- PdP4S5 (Pbca): r2SCAN+rVV10 formation energy -0.26 eV per atom
- tetragonal Li₂₅Lu₆Ir₅ (P4/mmm): r²SCAN net magnetic moment μ 0.00 μB per atom
- monoclinic Rb₃HfSbS₂ (Cm): HSE theoretical direct gap Eg^dir 0.73 eV
- trigonal K₂Al₂Sb₂O₇ (P-3m1): a calculation of effective masses (r2SCAN on HSE06's structure, without spin-orbit coupling) hole effective mass in the lightest direction 1.58 m₀, effective hole mass mh* along the direction of largest mass 7.88 m₀, separation ΔE between the top valence band and the next lower band at the hole band edge 0.45 eV, smallest vertical gap to the next band up among states near the conduction band edge 1.30 eV, minimum splitting between the top two valence bands near the VBM 0.23 eV
- hexagonal Sr₂Pd₂SiP (P-6m2): r²SCAN volume 22.8 Å³ per atom
- hexagonal Zr₆RuBi₂ (P-62m): GGA-PBEsol electrical resistivity at 300 K 122.3 μΩ-cm
- hexagonal LiPdPt₂B (P-62m): r2SCAN+rVV10, from the Fermi surface mean intraband plasma frequency 5.07 eV
- BaZr(PO4)2 (P-3m1): r2SCAN, of the electrons alone, at long wavelengths double refraction 0.001, refractive index n 1.716